1. (110)-oriented ZB gallium monoarsenide surface, 12.2-Å-thick slab: DFT (LDA) (remark: doubtful: it includes the strain energy of another functional's geometry) surface energy 0.78 J/m² [experimental value: surface energy = 0.73 J/m² (single crystal, (110) face, indentation bend fracture)]
2. (010)-oriented InGa2PSb2 surface [Imm2], 4.3-Å-thick slab: PBE+D3 (remark: doubtful: it includes the strain energy of another functional's geometry) surface energy 0.58 J/m²
3. (110)-oriented Li2ClF surface [P4/mmm], 4.8-Å-thick slab: DFT-PBEsol (remark: doubtful: it includes the strain energy of another functional's geometry) surface energy 0.00 J/m²
4. LiNbS3 [R3c], (11-20) surface, 6.3 Å film: DFT-PBEsol (remark: doubtful: it includes the strain energy of another functional's geometry) surface energy 0.38 J/m²